Calculated properties

hexagonal lanthanum oxide, substitutional vanadium impurity at the La site, q = +1, S = 1/2, approximate Cs symmetry by r²SCAN on HSE06 geometries => total net spin on lanthanum atoms 0.02 electrons, total net spin on oxygen atoms 0.05 electrons, total net spin on vanadium atoms 0.93 electrons
amorphous In-Ga-O with In:Ga = 1:2, In atom (bonded to 6 O and 1 H; to 6 O without the defect; 2.11 Å from the defect) at an O vacancy with one H 2.3 Å away (charge -1; as H on metal; the missing O was bonded to 1 In and 3 Ga; the metals nearest to the vacant site are Ga at 1.6 Å, Ga at 1.7 Å, Ga at 2.3 Å, In at 2.7 Å and Ga at 3.3 Å) by r2SCAN meta-GGA (remark: not checked against measurements; a learned potential made the glass; metals trap two of the electrons, and in HSE06 such forms are almost never as stable as charge +1; without the cell's charged background, about 0.2 eV higher per unit of positive charge; with the core hole its sign may differ) => ΔEB(In 1s, initial state) with respect to the pristine-film In average -0.28 eV, initial-state chemical shift of the In 1s XPS binding energy from the same atom's defect-free value 0.11 eV
out-diffusion of sulfur at the C54-TiSi2(111) surface with Si termination, lattice constants a < b < c, 1.5 S per nm², outward diffusion, most stable site up to 2.15 Å deep to most stable site on the surface by BEEF-vdW on rescaled rev-vdW-DF2 geometries (remark: not checked against measurements; the clean surface is partly reconstructed; a host atom moved far off its site; metastable, as a structure with a displaced host atom lies lower; the saddle leads to a state with a displaced host atom) => overall energy barrier without zero-point correction 0.31 eV
hafnon (hafnium silicate), vacancy-H pair (V(O)–H(i)), charge -3, atom: O with 1 Si at 1.58 Å and 1 Hf at 1.99 Å, 4.3 Å from the defect by r2SCAN meta-GGA => O Bader charge q (ground state) -1.48 e, Bader charge difference Δq of O (defective minus pristine crystal) 0.00 e
a-InGaZnO4 surface, OH coverage 6.9 nm⁻², reaction O-H* + O-Zr(NEtMe)3* → (O)2Zr(NEtMe)2* + HNEtMe (later ligand exchange; following O-H* + Zr(NEtMe)4 → O-Zr(NEtMe)3* + HNEtMe; the grafted Zr is bonded to one O and one OH of the surface), 1.16 nm² surface cell by HSE06-D3(BJ)//r²SCAN+rVV10 (remark: r2SCAN+rVV10 missed its lab check on barriers; a higher saddle may lie on the way; may be largely strain; one patch of a glass that a learned potential made; other bonds change too; the forward barrier counts from a state in which a bond has already changed; the saddle covers only a later part of the step; the saddle may be that of another motion) => overall activation energy, largest rise from any state to a later one, with desorption included 1.01 eV
a 6-layer stack of BN in Ab Bc Ab Ca Bc Ca stacking, sites lettered from the bottom, anions in capitals by r²SCAN+rVV10 => Δz between the facing atomic planes of layers 1 and 2 (bottom layer = 1) 3.276 Å, Δz between the facing atomic planes of layers 2 and 3 (bottom layer = 1) 3.263 Å, Δz between the facing atomic planes of layers 3 and 4 (bottom layer = 1) 3.261 Å, Δz between the facing atomic planes of layers 4 and 5 (bottom layer = 1) 3.261 Å, Δz between the facing atomic planes of layers 5 and 6 (bottom layer = 1) 3.274 Å
[Ga(C5H7NO4)(H2O)3]+ in aqueous media, octahedral, singlet, ligand bound by 1 amine N and 2 carboxyl O; ligand, in any protonation state: L-glutamate by ωB97M-V/SMD//B3LYP-D4 with 12 explicit outer waters => intrinsic atomic orbital charge summed over the explicit outer waters 0.28 e
Al3Cu2 in P-3m1, free-standing 0.48 nm diameter [10-10] nanowire, 9-atom Al5Cu4 repeat unit by r2SCAN meta-GGA (remark: this method missed its lab check on elements' work functions; partly reconstructed from the ideal cut) => work function 4.19 eV